Computed values

Bi3SbTe6 (R-3m), interstitial W, an ordered alloy | r2SCAN+rVV10 (remark: this charge state isn't settled) | distance from the W atom to its nearest neighbour, Sb (charge +1): 2.70 Å | distance from the W atom to its nearest neighbour, Sb (charge 0): 2.68 Å